Simulation summary

When tetragonal BiCaEu in I4/mmm is calculated with PBEsol, the calculated band gap is 0.00 eV.
We ran r2SCAN on tetragonal SnTiSr<sub>2</sub>O<sub>6</sub> in I4/m (-2.4% (001) biaxial strain) and found that its calculated band gap is 3.49 eV.
When trigonal AlGaN<sub>2</sub> in P3m1 is calculated with HSE06, the calculated band gap is 3.85 eV.
When rhombohedral NiRuZr<sub>2</sub>Si<sub>2</sub> in R-3m is calculated with PBEsol, the calculated band gap is 0.00 eV.
When orthorhombic SnHfO<sub>4</sub> in Cmmm is calculated with revPBE, the calculated band gap is 2.49 eV.
When monoclinic Al<sub>2</sub>Ga<sub>3</sub>InP<sub>6</sub> in Pm (ε_[010] = +1.5%, uniaxial) is calculated with PBEsol, the calculated band gap is 1.41 eV.
We ran revPBE+D3(BJ) on trigonal AgSbCl<sub>2</sub>I<sub>2</sub> in P3m1 and found that its calculated band gap is 0.00 eV.
When In2GaAlO6 in R3 (+1.5% isotropic strain within the (11-20) plane) is calculated with PBE, the calculated band gap is 1.93 eV.
We ran PBE on orthorhombic W<sub>3</sub>NbTa<sub>2</sub> in Cmmm (-1% (001) biaxial strain) and found that its calculated band gap is 0.00 eV.
When orthorhombic TaBiSn<sub>2</sub>O<sub>6</sub> in Amm2 is calculated with HSE06@PBE, the calculated band gap is 3.33 eV.
We ran AM05 on orthorhombic NiPtSi<sub>2</sub> in Pmn2<sub>1</sub> (ε_[010] = +0.5%, uniaxial) and found that its calculated band gap is 0.00 eV.
When trigonal Mg<sub>4</sub>GeSiO<sub>8</sub> in P3m1 is calculated with HSE06, the calculated band gap is 5.82 eV.
When a sheet of LuTlAsCl is calculated with PBE0@PBE, the calculated band gap is 3.25 eV.
When PbSnI6 in R3 (-0.8% uniaxial strain along [11-20]) is calculated with PBE0@PBE, the calculated band gap is 2.02 eV.
When Zn3CdS2SeTe in Cm (+1.5% biaxial strain in the (001) plane, other dimensions held) is calculated with r2SCAN, the calculated band gap is 0.88 eV.
When marcasite-type RuAs2 in Pnnm is calculated with HSE06, the calculated band gap is 1.09 eV. In the lab, RuAs2 (Pnnm) shows a band gap of 0.8 eV.
When In3Ga2N5 in Cm is calculated with HSE06@PBE, the calculated band gap is 1.12 eV.
When trigonal Ru<sub>3</sub>SiGe<sub>4</sub> in P3m1 is calculated with optB88-vdW, the calculated band gap is 0.00 eV.
When trigonal WNb<sub>6</sub>C<sub>2</sub>P<sub>5</sub> in P3m1 is calculated with PBEsol, the calculated band gap is 0.00 eV.
When C16 FeZr<sub>2</sub> (ε_[100] = +1.5%, uniaxial) is calculated with LDA, the calculated band gap is 0.00 eV. When unstrained FeZr2 (C16, I4/mcm) is measured, the band gap is 0 eV (a metal, no gap).
We ran GW (G0W0 from PBE) on tetragonal GeC<sub>3</sub> in P-4m2 and found that its calculated band gap is 2.14 eV.
When Ba2HfPbO6 in P4/mmm is calculated with r2SCAN, the calculated band gap is 0.83 eV.
When rhombohedral In<sub>3</sub>GaO<sub>6</sub> in R3 is calculated with PBEsol, the calculated band gap is 1.32 eV.
We ran B3LYP on orthorhombic LiNaC<sub>2</sub> in Imm2 (+2% (010) biaxial strain) and found that its calculated band gap is 5.27 eV.
We ran GW (G0W0 from PBE) on half-Heusler CoTiSb in F-43m (ε_[110] = -2.4%, uniaxial) and found that its calculated band gap is 1.35 eV.
When PbGe3S2Se2 in Imm2 is calculated with HSE06@PBE, the calculated band gap is 0.60 eV.
When rhombohedral CdPbSeTe in R3m is calculated with HSEsol, the calculated band gap is 0.58 eV.
We ran PBEsol on orthorhombic ZnCdF<sub>4</sub> in Cmmm (pressurized to 9 GPa) and found that its calculated band gap is 2.89 eV.
When O2-LiCoO2 in P63mc (-1.5% biaxial strain in the (0001) plane) is calculated with LDA, the calculated band gap is 0.85 eV.
We ran PBEsol on PbTiO3 in Amm2 and found that its calculated band gap is 2.12 eV.
When orthorhombic AlGa<sub>2</sub>As<sub>3</sub> in Imm2 is calculated with PBE+D4, the calculated band gap is 0.96 eV.
When a sheet of HfPtS2Se2 is calculated with r2SCAN, the calculated band gap is 0.72 eV.